Computed values

PBEsol with spin-orbit coupling, self-consistent predicts that Fe2Ni5Al [P4/mmm] has a MAE per unit volume K from self-consistent PBEsol calculations of -0.50 MJ/m³ and a self-consistent PBEsol magnetocrystalline anisotropy energy per magnetic atom of -0.046 meV.